First-principles data

formula  symmetry  case  measured  theory  remark  result
VHfS2Se2  -  isolated sheet  -  r2SCAN+rVV10  -  work function 6.00 eV
orthorhombic CrB  -  (1 0 0)-oriented surface, 5.8 Å thick film  CrB (Cmcm): work function 3.03 eV (298 K)  GGA-PBEsol  -  work function 4.67 eV
trigonal BiTa2K3O9  P-3m1  substitutional Hf on the Ta site (HfTa), 1 out of 4  -  LAK  doubtful: the moment doesn't fit the electron count, so bands are partly filled on this k-mesh  total magnetization of the cell 0.507 Bohr magnetons; largest single-site spin moment (m_max) 0.069 Bohr magnetons
hexagonal TbH3O3  P63/m  (0001)-oriented surface, 7.0 Å thick film  -  GGA-PBEsol  -  surface energy σ 0.60 J/m^2